With transition-state theory on optB88-vdW//r2SCAN+rVV10, we obtain for the reaction O-[C3H9Si]* + Hf(NEtMe)4 → O-Hf(NEtMe)3* + [C3H9Si]NEtMe (Hf(NEtMe)4 = tetrakis(ethylmethylamido)hafnium) at a full inhibitor layer of (dimethylamino)trimethylsilane (bound by SiMe3(NMe2) + H* → SiC3H9* + C2H7N; 2.8 per nm²) on amorphous SiO2 surface bearing 4.1 OH groups per nm² (cell footprint 1.45 nm², gas pressure set to 10 Pa) (remark: not checked against measurements; a higher saddle may lie on the way; from a constrained structure, not a true saddle; one patch of a glass that a learned potential made; the slab has a lower form; with estimated vibrations) a lg(r_net / s⁻¹) per site, competing pathways excluded, T = 150 °C of -28.6, a lg(r_net / s⁻¹) per site, competing pathways excluded, T = 250 °C of -24.7 and a lg(r_net / s⁻¹) per site, competing pathways excluded, T = 350 °C of -21.9.

With transition-state theory on r2SCAN+rVV10, we obtain for the reaction C5H15N2Si* + H* → CH4 + C4H12N2Si* at a full inhibitor layer of tris(dimethylamino)(methyl)silane (bound by SiMe(NMe2)3 + H* → SiC5H15N2* + C2H7N; 1.8 per nm²) on amorphous Al2O3 with 7.2 OH per nm² (1.11 nm² cell) (remark: this method missed its lab check on layers' densities and losses; one patch of a glass that a learned potential made; the slab has a lower form; with estimated vibrations) a lg(r_net / s⁻¹) per site, competing pathways excluded, T = 150 °C of -4.6, a lg(r_net / s⁻¹) per site, competing pathways excluded, T = 250 °C of -1.1, a lg(r_net / s⁻¹) per site, competing pathways excluded, T = 350 °C of 1.4 and a lg(r_net / s⁻¹) per site, competing pathways excluded, T = 450 °C of 3.1.

With transition-state theory on r2SCAN+rVV10, we obtain for the reaction Mo(PhEt)2 → C16H19Mo* + H* (by C-H scission; Mo(PhEt)2 = bis(ethylbenzene)molybdenum) on clean Ru(0001) surface (cell footprint 1.01 nm², gas pressure set to 10 Pa) (remark: this method missed its lab check on sticking probabilities; a structure isn't fully relaxed; crowded by its periodic images; the adsorbed molecule has a nearly broken bond) a lg(r_net / s⁻¹) per site, competing pathways excluded, T = 150 °C of 4.2, a lg(r_net / s⁻¹) per site, competing pathways excluded, T = 250 °C of 4.1, a lg(r_net / s⁻¹) per site, competing pathways excluded, T = 350 °C of 4.1 and a lg(r_net / s⁻¹) per site, competing pathways excluded, T = 450 °C of 4.0.

With transition-state theory on rev-vdW-DF2//r2SCAN+rVV10, we obtain for the reaction Ru(tmm)(CO)3 → Ru(tmm)(CO)2* + CO (Ru(tmm)(CO)3 = tricarbonyl(trimethylenemethane)ruthenium) at a full inhibitor layer of acetylacetone (enol) (bound by Hacac + NH2* → C5H7O2* + NH3; 3.4 per nm²) on a-Si3N4 with 4.3 NH2/nm² and 4.3 NH/nm² (cell footprint 1.16 nm², gas pressure set to 10 Pa) (remark: not checked against measurements; from a constrained structure, not a true saddle; its edge-sharing tetrahedra may be unusually reactive; one patch of a glass that a learned potential made; the final products' energy is unknown; the slab has a lower form; with estimated vibrations) a lg(r_net / s⁻¹) per site, competing pathways excluded, T = 150 °C of -72.7, a lg(r_net / s⁻¹) per site, competing pathways excluded, T = 250 °C of -58.9 and a lg(r_net / s⁻¹) per site, competing pathways excluded, T = 350 °C of -49.4.